Relaxed structures from a DFT study of these cases:
- an O vacancy with added 2 H near the interface of monoclinic HfO2(001) on amorphous SiO2
- an O vacancy near the interface of monoclinic HfO2(001) on amorphous SiO2

They can include metastable forms and reference structures, such as a clean host or a free molecule. Learned potentials proposed many of the starting structures, and made any amorphous part.

A periodic cell (H2Hf50O177Si39, charge -4), relaxed in r2SCAN:
268
Lattice="11.4649 0 0 0.1224 11.5557 0 0 0 26.6217" pbc="T T T"
O 0.527 4.09 0.044
O 3.47 11.316 0.03
O 10.543 1.826 0.078
O 2.889 8.632 0.085
O 7.938 8.84 0.08
O 1.153 6.732 0.16
O 6.201 4.178 0.252
O 2.777 2.299 0.437
O 9.668 5.334 0.489
O 0.599 9.33 0.487
O 7.47 0.226 0.638
Hf 5.676 11.416 0.739
O 5.439 6.981 0.829
Hf 3.525 6.785 1.038
Hf 10.006 9.042 0.986
Hf 0.811 2.252 1.228
Hf 7.787 4.521 1.231
Hf 9.14 0.815 1.403
Hf 4.795 3.208 1.385
Hf 0.158 5.604 1.595
Hf 2.45 10.115 1.55
O 1.226 0.332 1.718
O 8.368 2.723 1.746
O 3.639 4.868 1.71
Hf 6.836 7.992 1.688
O 5.819 9.697 1.804
O 10.664 7.385 1.97
O 5.531 1.455 2.309
O 10.161 10.704 2.342
O 7.788 6.199 2.411
O 0.963 3.792 2.524
O 3.335 8.384 2.56
O 10.857 1.772 2.712
O 1.776 6.294 2.745
O 8.632 8.698 2.696
O 3.912 11.015 2.698
O 6.339 4.039 2.785
O 3.605 2.863 3.207
O 10.382 5.142 3.196
O 1.285 9.761 3.235
O 8.26 0.645 3.275
O 6.002 7.662 3.544
Hf 0.25 0.032 3.64
Hf 7.199 2.34 3.705
Hf 2.68 4.619 3.698
Hf 9.531 7.009 3.737
Hf 4.9 9.4 3.782
Hf 4.046 1.047 4.042
Hf 1.829 7.956 4.137
Hf 8.672 10.339 4.103
Hf 10.899 3.383 4.161
Hf 6.393 5.732 4.202
O 6.623 10.373 4.213
O 1.97 0.821 4.36
O 4.372 5.431 4.418
O 8.907 3.079 4.484
O 11.309 7.524 4.545
O 5.886 1.449 4.989
O 8.312 5.893 4.99
O 10.601 10.619 4.979
O 1.361 3.663 5.071
O 3.689 8.231 5.138
O 11.19 1.521 5.304
O 9.091 8.434 5.324
O 4.343 10.799 5.303
O 6.651 3.841 5.364
O 2.117 6.091 5.384
H 6.831 9.007 5.798
O 3.617 2.062 5.889
O 10.552 4.435 5.93
O 1.419 8.998 5.882
O 8.328 11.346 5.885
O 6.018 6.575 6.059
Hf 1.634 1.737 6.27
Hf 8.51 4.183 6.339
Hf 10.911 8.641 6.34
Hf 3.997 6.381 6.367
Hf 6.368 10.731 6.35
Hf 9.917 0.477 6.668
Hf 5.366 2.74 6.686
Hf 3.217 9.659 6.722
Hf 0.827 5.096 6.775
Hf 7.555 7.77 6.896
O 2.156 11.449 6.996
O 9.015 2.328 7.126
O 4.366 4.533 7.08
O 11.39 6.897 7.253
O 10.903 10.338 7.533
O 6.242 1.05 7.639
O 1.674 3.363 7.674
O 8.612 5.702 7.763
O 3.962 7.931 7.793
O 0.116 1.321 7.905
O 7.019 3.675 7.943
O 4.773 10.548 7.923
O 2.452 5.906 8.037
O 9.413 8.214 8.099
O 8.846 0.16 8.5
O 4.322 2.473 8.521
O 1.995 9.311 8.484
O 11.174 4.727 8.59
O 6.676 7.128 8.703
Hf 1.074 11.108 8.817
Hf 7.886 1.925 8.866
Hf 3.362 4.225 8.948
Hf 5.668 8.886 8.966
Hf 10.245 6.537 9.069
Hf 4.738 0.603 9.261
Hf 0.163 2.905 9.314
Hf 7.169 5.272 9.323
Hf 9.174 9.899 9.32
Hf 2.493 7.578 9.427
O 2.687 0.312 9.606
O 5.149 5.009 9.764
O 9.636 2.397 9.916
O 0.547 7.092 9.974
O 7.368 9.337 10.049
O 11.139 10.192 10.099
O 6.603 0.919 10.23
O 2.003 3.203 10.245
O 8.995 5.35 10.325
O 4.38 7.747 10.361
O 0.471 1.042 10.475
O 7.322 3.37 10.492
O 5.063 10.385 10.473
O 2.877 5.57 10.639
O 9.767 7.82 10.888
O 4.299 1.659 11.043
O 2.126 8.803 11.12
O 8.889 10.98 11.147
O 11.232 3.885 11.215
Hf 2.328 1.168 11.5
Hf 9.182 3.679 11.541
Hf 4.811 6.012 11.532
O 6.803 6.271 11.54
Hf 10.557 0.117 11.643
Hf 6.104 2.225 11.747
Hf 0.202 8.225 11.751
Hf 7.028 10.298 11.847
Hf 1.527 4.558 11.933
Hf 3.975 9.422 11.905
H 5.818 8.758 11.98
O 3.014 11.101 12.293
O 5.057 3.99 12.362
O 1.491 6.743 12.546
Hf 8.482 7.115 12.493
O 11.161 9.995 12.637
O 9.613 1.687 12.8
O 2.546 2.906 12.78
O 8.007 8.955 12.85
O 7.158 0.698 12.91
O 7.612 3.127 13.015
O 9.414 5.032 13.042
O 3.984 7.566 13.009
O 0.597 0.564 13.074
O 5.349 10.63 13.221
O 3.283 5.208 13.316
O 10.587 7.144 13.389
O 4.855 1.848 13.531
Si 3.953 3.421 13.453
Si 8.211 1.743 13.615
Si 2.725 6.72 13.586
O 0.499 4.716 13.652
Si 10.656 5.574 13.956
O 1.527 9.416 14.031
Si 0.51 10.81 14.054
Si 4.914 0.322 14.194
O 8.035 6.77 14.473
O 3.516 0.13 14.933
O 10.514 10.571 14.867
O 3.928 3.563 15.046
O 2.319 7.17 15.099
O 8.121 1.721 15.258
O 5.953 0.351 15.446
Si 1.726 8.647 15.449
O 1.192 11.451 15.517
O 10.457 5.307 15.571
Si 8.152 7.364 15.931
O 9.08 8.69 16.039
Si 10.419 9.566 16.108
Si 2.657 11.149 16.061
Si 6.828 1.435 16.228
O 0.281 8.604 16.168
O 2.782 9.53 16.314
O 5.979 2.8 16.55
Si 4.555 3.59 16.496
O 6.683 7.729 16.492
O 4.705 5.157 16.873
Si 10.147 5.598 17.118
O 8.726 6.351 17.104
O 2.944 0.294 17.463
O 3.43 2.937 17.46
O 10.374 10.397 17.497
O 7.198 0.775 17.672
O 11.344 6.519 17.728
O 4.448 7.731 17.678
Si 5.971 8.317 17.787
O 6.263 9.902 17.813
Si 4.061 6.174 17.948
O 2.466 5.997 18.049
O 10.087 4.361 18.22
Si 2.905 1.668 18.288
Si 7.028 11.06 18.65
O 1.38 1.88 18.777
Si 1.073 6.332 18.786
Si 10.082 10.589 19.05
O 6.503 7.761 19.234
O 4.767 5.754 19.347
O 8.469 10.635 19.285
O 10.701 0.387 19.532
O 3.907 1.566 19.54
O 1.283 7.681 19.632
Si 10.691 4.295 19.748
O 0.628 5.117 19.767
O 10.739 9.386 19.928
O 5.991 11.36 19.859
Si 0.345 1.475 19.955
Si 6.002 6.487 20.088
O 10.966 2.804 20.28
O 7.247 5.488 20.282
O 1.827 10.094 20.436
Si 0.714 8.901 20.497
Si 4.802 0.761 20.598
O 9.694 4.934 20.852
O 1.219 0.958 21.235
O 5.747 1.808 21.372
Si 8.231 5.063 21.497
O 5.413 6.885 21.548
O 3.835 11.507 21.52
Si 2.234 11.189 21.581
O 5.156 4.253 21.983
O 0.559 8.457 22.046
O 7.679 3.627 22.073
Si 6.175 3.035 22.314
Si 4.993 5.742 22.621
O 8.226 6.238 22.629
O 1.779 10.551 23.01
O 3.511 5.894 23.162
Si 0.765 9.31 23.412
O 6.029 2.447 23.816
O 6.001 5.831 23.876
O 10.796 9.836 23.893
Si 7.381 6.64 23.985
O 7.075 8.195 24.238
O 10.124 0.708 24.294
O 11.237 2.984 24.401
O 1.715 4.655 24.364
O 8.296 10.395 24.448
O 3.542 1.432 24.544
Si 3.208 5.183 24.611
O 1.349 8.388 24.586
O 10.726 5.512 24.72
Si 9.817 10.765 24.776
Si 4.812 2.427 24.879
O 4.167 3.898 24.865
Si 0.327 4.357 25.067
Si 11.114 1.594 25.182
O 8.183 6.052 25.253
Si 7.268 9.445 25.296
O 1.146 1.006 25.549
O 5.953 10.259 25.68
O 3.452 6.204 25.765
Si 9.72 6.253 25.754
Si 2.759 1.077 25.934
O 10.154 7.768 25.946
Si 1.388 8.222 26.2
O 5.246 1.849 26.332
O 9.993 10.762 26.375

A periodic cell (H2Hf50O177Si39, charge -4), relaxed in r2SCAN:
268
Lattice="11.4649 0 0 0.1224 11.5557 0 0 0 26.6217" pbc="T T T"
O 3.482 11.3 0.042
O 10.556 1.783 0.09
O 0.53 4.064 0.051
O 2.907 8.612 0.081
O 7.938 8.819 0.064
O 1.174 6.708 0.163
O 6.232 4.155 0.278
O 2.788 2.284 0.442
O 9.66 5.31 0.478
O 0.621 9.305 0.49
O 7.485 0.194 0.608
Hf 5.702 11.394 0.717
O 5.451 6.966 0.842
Hf 3.54 6.763 1.03
Hf 10.027 9.04 0.997
Hf 0.818 2.218 1.242
Hf 7.815 4.469 1.266
Hf 9.154 0.745 1.423
Hf 4.815 3.181 1.401
Hf 0.162 5.573 1.583
Hf 2.445 10.098 1.551
O 1.254 0.318 1.742
O 3.653 4.848 1.721
Hf 6.852 7.996 1.681
O 8.379 2.662 1.783
O 5.799 9.678 1.796
O 10.67 7.354 1.966
O 5.518 1.41 2.31
O 10.311 10.697 2.257
O 7.778 6.175 2.414
O 0.965 3.772 2.529
O 3.32 8.345 2.559
O 10.86 1.751 2.727
O 8.642 8.707 2.705
O 3.879 10.975 2.734
O 6.363 3.976 2.812
O 1.76 6.264 2.757
O 3.602 2.84 3.211
O 10.359 5.099 3.171
O 8.259 0.525 3.26
O 1.288 9.736 3.258
O 6.029 7.667 3.55
Hf 0.316 11.536 3.646
Hf 7.239 2.231 3.713
Hf 2.679 4.598 3.696
Hf 9.529 6.969 3.703
Hf 4.861 9.364 3.774
Hf 4.016 1.024 4.044
Hf 1.803 7.929 4.13
Hf 10.892 3.357 4.163
Hf 6.401 5.696 4.187
O 6.511 10.425 4.212
Hf 8.519 10.21 4.342
O 1.943 0.8 4.37
O 4.372 5.428 4.414
O 8.905 3.029 4.516
O 11.288 7.518 4.55
O 5.854 1.428 5.003
O 8.308 5.858 4.979
O 10.533 10.57 5.032
O 1.352 3.645 5.072
O 3.656 8.23 5.136
O 11.172 1.494 5.316
O 9.054 8.341 5.311
O 4.314 10.758 5.325
O 6.642 3.841 5.386
O 2.114 6.077 5.385
O 8.144 0.053 5.866
O 3.603 2.051 5.897
O 10.552 4.44 5.922
O 1.4 8.983 5.899
O 6.014 6.639 6.015
Hf 1.623 1.733 6.262
Hf 10.899 8.645 6.344
Hf 6.335 10.806 6.307
Hf 8.504 4.186 6.351
Hf 3.999 6.391 6.35
Hf 9.9 0.498 6.694
Hf 5.36 2.75 6.684
Hf 7.485 7.95 6.745
Hf 3.184 9.657 6.727
Hf 0.819 5.094 6.772
O 2.142 11.442 7.005
O 4.364 4.548 7.069
O 9.063 2.37 7.198
O 11.385 6.909 7.257
O 10.891 10.338 7.577
O 6.245 1.088 7.676
O 1.668 3.374 7.672
H 7.279 9.69 7.684
O 8.661 5.644 7.812
O 3.956 7.945 7.784
O 0.121 1.329 7.922
O 4.789 10.553 7.919
O 7.003 3.69 7.952
O 2.45 5.923 8.03
O 9.374 8.251 8.048
O 8.833 0.146 8.524
O 4.31 2.493 8.522
O 1.996 9.327 8.498
O 11.184 4.75 8.604
O 6.71 7.187 8.614
Hf 1.087 11.133 8.83
Hf 7.892 1.946 8.878
Hf 3.36 4.245 8.936
Hf 10.225 6.563 9.038
Hf 5.649 8.891 8.97
Hf 4.748 0.627 9.257
Hf 0.159 2.926 9.318
Hf 7.176 5.321 9.304
Hf 2.488 7.583 9.42
Hf 9.264 9.897 9.369
O 2.698 0.342 9.6
O 5.15 5.053 9.736
O 9.643 2.394 9.956
O 0.541 7.112 9.969
O 7.38 9.394 10.011
O 11.19 10.198 10.145
O 2.002 3.232 10.242
O 6.615 0.92 10.255
O 4.396 7.782 10.333
O 8.99 5.419 10.373
O 0.483 1.062 10.493
O 7.328 3.401 10.488
O 5.061 10.401 10.459
O 2.882 5.603 10.63
O 9.76 7.917 10.824
O 4.311 1.685 11.038
O 2.142 8.817 11.117
O 11.232 3.913 11.218
O 8.928 10.988 11.169
Hf 2.345 1.2 11.498
Hf 9.182 3.711 11.544
Hf 4.814 6.025 11.52
O 6.795 6.313 11.499
Hf 10.577 0.165 11.686
Hf 6.118 2.246 11.749
Hf 0.211 8.273 11.726
Hf 7.037 10.332 11.819
Hf 1.529 4.589 11.924
Hf 3.984 9.447 11.9
H 5.829 8.792 11.959
O 3.016 11.123 12.28
O 5.066 4.017 12.353
O 1.498 6.778 12.544
Hf 8.492 7.135 12.452
O 11.18 10.026 12.66
O 9.626 1.711 12.833
O 2.553 2.936 12.77
O 8.008 8.966 12.809
O 7.171 0.719 12.915
O 7.615 3.147 13.017
O 4.001 7.583 12.984
O 0.612 0.595 13.11
O 9.414 5.033 13.061
O 5.356 10.66 13.203
O 3.292 5.233 13.306
O 10.579 7.158 13.325
Si 3.957 3.45 13.447
O 4.863 1.874 13.525
Si 8.214 1.767 13.629
O 0.511 4.746 13.645
Si 2.739 6.747 13.574
Si 10.664 5.601 13.938
O 1.559 9.451 14.043
Si 0.528 10.833 14.081
Si 4.92 0.346 14.185
O 8.023 6.791 14.429
O 3.518 0.151 14.917
O 10.535 10.579 14.895
O 3.922 3.576 15.041
O 2.357 7.197 15.091
O 8.115 1.749 15.27
O 5.955 0.366 15.44
Si 1.761 8.67 15.454
O 1.208 11.47 15.549
O 10.484 5.369 15.556
Si 8.146 7.36 15.898
O 9.113 8.657 16.015
Si 10.438 9.55 16.116
Si 2.683 11.17 16.068
Si 6.821 1.45 16.234
O 0.315 8.608 16.169
O 2.814 9.552 16.322
Si 4.545 3.606 16.494
O 6.683 7.746 16.463
O 5.966 2.811 16.555
O 4.696 5.175 16.858
Si 10.135 5.614 17.102
O 8.691 6.324 17.067
O 2.998 0.314 17.461
O 3.419 2.963 17.463
O 10.367 10.357 17.517
O 7.191 0.782 17.674
O 11.298 6.555 17.744
O 4.447 7.742 17.658
Si 5.974 8.315 17.77
O 6.276 9.898 17.805
Si 4.039 6.191 17.928
O 2.44 6.026 18.007
O 10.094 4.358 18.181
Si 2.917 1.683 18.293
Si 7.022 11.063 18.648
O 1.385 1.86 18.769
Si 1.055 6.35 18.769
Si 10.075 10.581 19.064
O 6.497 7.741 19.213
O 4.729 5.764 19.334
O 8.461 10.644 19.293
O 10.698 0.383 19.524
O 3.912 1.6 19.551
O 1.28 7.692 19.619
Si 10.689 4.294 19.714
O 0.626 5.12 19.738
O 5.968 11.355 19.843
Si 0.343 1.47 19.946
O 10.727 9.386 19.958
Si 5.982 6.471 20.068
O 10.967 2.805 20.252
O 7.219 5.459 20.253
O 1.817 10.1 20.431
Si 0.713 8.9 20.5
Si 4.797 0.764 20.597
O 9.679 4.931 20.806
O 1.208 0.96 21.235
O 5.762 1.784 21.38
Si 8.22 5.053 21.462
O 5.404 6.865 21.534
O 3.824 11.512 21.512
Si 2.224 11.191 21.58
O 5.156 4.23 21.976
O 0.587 8.433 22.043
O 7.684 3.618 22.056
Si 6.184 3.021 22.314
Si 4.995 5.721 22.611
O 8.22 6.236 22.584
O 1.775 10.545 23.007
O 3.514 5.866 23.16
Si 0.773 9.293 23.408
O 6.045 2.435 23.817
O 6.014 5.813 23.856
O 10.791 9.805 23.861
Si 7.392 6.629 23.953
O 7.076 8.179 24.214
O 10.142 0.68 24.288
O 11.242 2.954 24.414
O 1.732 4.613 24.375
O 8.293 10.377 24.42
O 3.559 1.414 24.552
Si 3.221 5.157 24.611
O 1.358 8.378 24.586
O 10.749 5.492 24.724
Si 9.816 10.736 24.75
Si 4.829 2.41 24.883
O 4.191 3.883 24.871
Si 0.337 4.327 25.073
Si 11.122 1.561 25.193
O 8.208 6.04 25.207
Si 7.272 9.425 25.277
O 1.16 0.98 25.554
Si 9.729 6.237 25.744
O 5.954 10.237 25.658
O 3.469 6.185 25.759
Si 2.772 1.061 25.942
O 10.174 7.746 25.951
Si 1.405 8.199 26.199
O 5.265 1.836 26.337
O 9.993 10.714 26.343

A periodic cell (H2Hf50O177Si39, charge -3, net moment 1 μB), relaxed in r2SCAN:
268
Lattice="11.4649 0 0 0.1224 11.5557 0 0 0 26.6217" pbc="T T T"
O 0.532 4.092 0.04
O 10.534 1.836 0.079
O 2.893 8.642 0.09
O 7.937 8.84 0.076
O 3.473 11.324 0.051
O 1.163 6.74 0.171
O 6.181 4.179 0.255
O 2.786 2.305 0.455
O 9.664 5.327 0.486
O 0.601 9.333 0.495
O 7.471 0.245 0.613
Hf 5.685 11.419 0.717
O 5.434 7.001 0.813
Hf 3.521 6.787 1.024
Hf 10.007 9.036 0.974
Hf 0.807 2.252 1.222
Hf 7.776 4.52 1.217
Hf 9.137 0.819 1.389
Hf 4.773 3.206 1.375
Hf 0.149 5.602 1.585
Hf 2.453 10.113 1.56
O 1.229 0.334 1.737
O 8.357 2.724 1.748
O 3.628 4.877 1.719
Hf 6.831 8.002 1.674
O 5.839 9.722 1.838
O 10.654 7.378 1.97
O 5.51 1.452 2.308
O 7.776 6.202 2.396
O 10.16 10.712 2.352
O 0.951 3.793 2.522
O 3.331 8.38 2.57
O 10.849 1.771 2.713
O 8.635 8.703 2.68
O 3.906 10.993 2.737
O 6.33 4.04 2.784
O 1.748 6.298 2.76
O 3.592 2.866 3.211
O 10.369 5.141 3.196
O 1.276 9.759 3.246
O 8.224 0.632 3.254
O 5.987 7.641 3.535
Hf 0.248 0.034 3.64
Hf 7.188 2.338 3.694
Hf 2.662 4.623 3.693
Hf 9.496 7 3.717
Hf 4.904 9.379 3.798
Hf 4.029 1.054 4.036
Hf 1.796 7.955 4.135
Hf 8.705 10.346 4.069
Hf 10.882 3.384 4.154
Hf 6.378 5.714 4.19
O 6.686 10.252 4.288
O 1.964 0.817 4.37
O 4.352 5.434 4.425
O 8.896 3.063 4.488
O 11.253 7.559 4.547
O 5.881 1.425 4.981
O 8.295 5.867 4.971
O 10.597 10.597 4.996
O 1.346 3.659 5.072
O 3.655 8.25 5.138
O 11.18 1.509 5.305
O 8.978 8.45 5.319
O 4.371 10.778 5.314
O 6.634 3.829 5.36
O 2.09 6.098 5.383
O 3.61 2.056 5.89
O 10.538 4.431 5.932
O 1.383 8.99 5.901
O 8.329 11.365 5.875
O 6.005 6.559 6.062
H 5.988 8.898 6.09
Hf 1.621 1.754 6.267
Hf 8.495 4.181 6.338
Hf 10.852 8.651 6.33
Hf 6.382 10.771 6.337
Hf 3.973 6.376 6.363
Hf 9.914 0.48 6.681
Hf 5.358 2.739 6.682
Hf 3.167 9.665 6.722
Hf 0.803 5.105 6.774
Hf 7.482 7.808 6.87
O 2.151 11.454 6.995
O 9.01 2.32 7.13
O 4.354 4.53 7.075
O 11.355 6.91 7.242
O 6.234 1.042 7.633
O 10.89 10.33 7.568
O 1.661 3.377 7.672
O 8.603 5.696 7.767
O 3.996 7.956 7.759
O 0.117 1.324 7.909
O 7.011 3.667 7.943
O 4.824 10.494 7.9
O 2.453 5.924 8.022
O 9.357 8.241 8.053
O 8.832 0.138 8.503
O 4.317 2.472 8.516
O 2.014 9.326 8.487
O 11.167 4.745 8.596
O 6.682 7.133 8.716
Hf 1.082 11.126 8.826
Hf 7.89 1.923 8.871
Hf 3.357 4.229 8.942
Hf 10.218 6.556 9.048
Hf 5.661 8.876 9.042
Hf 4.729 0.603 9.249
Hf 0.159 2.921 9.318
Hf 7.161 5.27 9.329
Hf 2.486 7.578 9.422
Hf 9.266 9.897 9.352
O 2.691 0.323 9.593
O 5.14 5.003 9.762
O 9.635 2.405 9.907
O 0.536 7.11 9.952
O 7.378 9.429 9.971
O 11.19 10.186 10.131
O 6.6 0.909 10.224
O 2.004 3.208 10.241
O 8.989 5.381 10.346
O 4.37 7.742 10.35
O 0.474 1.048 10.48
O 7.326 3.368 10.49
O 5.044 10.395 10.464
O 2.866 5.583 10.621
O 9.751 7.888 10.818
O 4.304 1.658 11.028
O 2.132 8.808 11.112
O 11.231 3.889 11.214
O 8.927 10.982 11.153
Hf 2.334 1.183 11.502
Hf 9.182 3.685 11.546
Hf 4.796 5.991 11.545
O 6.784 6.269 11.529
Hf 10.581 0.137 11.683
Hf 6.109 2.219 11.745
Hf 0.201 8.253 11.728
Hf 7.039 10.324 11.82
Hf 1.529 4.571 11.932
H 5.834 8.773 11.914
Hf 3.973 9.427 11.912
O 3.019 11.109 12.279
O 5.057 3.978 12.358
O 1.493 6.765 12.535
Hf 8.48 7.109 12.469
O 11.19 10.007 12.653
O 9.622 1.703 12.804
O 2.547 2.914 12.775
O 8.006 8.953 12.79
O 7.174 0.701 12.898
O 7.609 3.127 13.01
O 3.994 7.575 12.998
O 0.625 0.587 13.09
O 9.409 5.018 13.051
O 5.367 10.629 13.198
O 3.292 5.227 13.289
O 10.572 7.141 13.321
O 4.845 1.831 13.525
Si 3.959 3.402 13.453
Si 8.216 1.75 13.62
O 0.504 4.734 13.642
Si 2.727 6.737 13.578
Si 10.655 5.586 13.943
O 1.568 9.451 14.048
Si 0.545 10.839 14.084
Si 4.923 0.305 14.195
O 8.028 6.788 14.438
O 3.535 0.064 14.93
O 10.536 10.616 14.872
O 3.928 3.569 15.038
O 2.324 7.181 15.089
O 8.127 1.728 15.257
O 5.972 0.35 15.431
Si 1.725 8.653 15.458
O 1.218 11.48 15.542
O 10.471 5.352 15.557
Si 8.146 7.39 15.899
O 9.061 8.726 15.969
O 0.257 8.599 16.125
Si 10.409 9.581 16.088
Si 2.676 11.14 16.089
Si 6.832 1.438 16.229
O 2.755 9.523 16.364
O 5.977 2.8 16.535
Si 4.556 3.597 16.493
O 6.676 7.743 16.463
O 4.707 5.164 16.86
Si 10.154 5.633 17.108
O 8.736 6.393 17.075
O 2.999 0.3 17.468
O 3.431 2.945 17.454
O 10.362 10.375 17.495
O 7.198 0.777 17.67
O 11.352 6.544 17.725
O 4.454 7.733 17.67
Si 5.977 8.317 17.774
O 6.269 9.901 17.805
Si 4.064 6.178 17.942
O 2.469 6.006 18.04
O 10.08 4.391 18.2
Si 2.92 1.675 18.292
Si 7.025 11.061 18.648
O 1.386 1.86 18.76
Si 1.079 6.339 18.785
Si 10.077 10.581 19.049
O 6.518 7.75 19.213
O 4.774 5.752 19.337
O 8.465 10.636 19.286
O 10.703 0.378 19.517
O 3.912 1.597 19.552
O 1.29 7.68 19.643
Si 10.689 4.3 19.727
O 0.631 5.114 19.75
O 5.978 11.363 19.847
Si 0.343 1.471 19.936
O 10.735 9.378 19.928
Si 6.011 6.482 20.074
O 10.959 2.801 20.24
O 7.254 5.481 20.276
O 1.82 10.097 20.438
Si 0.711 8.901 20.499
Si 4.8 0.766 20.598
O 9.7 4.929 20.843
O 1.209 0.965 21.227
O 5.756 1.793 21.384
Si 8.238 5.056 21.488
O 5.422 6.882 21.536
O 3.827 11.514 21.516
Si 2.225 11.198 21.576
O 5.16 4.247 21.979
O 7.685 3.623 22.072
O 0.554 8.461 22.051
Si 6.182 3.032 22.312
Si 4.999 5.74 22.606
O 8.234 6.23 22.626
O 1.768 10.565 23.011
O 3.517 5.892 23.153
Si 0.764 9.317 23.412
O 6.032 2.453 23.819
O 6.001 5.831 23.868
O 10.795 9.831 23.909
Si 7.384 6.634 23.973
O 7.086 8.191 24.229
O 10.132 0.708 24.299
O 11.243 2.986 24.398
O 1.718 4.662 24.358
O 8.294 10.404 24.455
O 3.538 1.433 24.551
Si 3.213 5.187 24.6
O 1.353 8.397 24.59
O 10.728 5.514 24.721
Si 9.816 10.769 24.779
Si 4.812 2.43 24.873
O 4.163 3.899 24.875
Si 0.332 4.36 25.06
Si 11.114 1.601 25.184
O 8.178 6.049 25.252
Si 7.269 9.438 25.285
O 1.145 1.026 25.586
Si 9.714 6.246 25.749
O 5.949 10.242 25.684
O 3.452 6.208 25.759
Si 2.766 1.085 25.945
O 10.153 7.761 25.953
Si 1.392 8.23 26.2
O 5.242 1.847 26.331
O 9.989 10.768 26.383
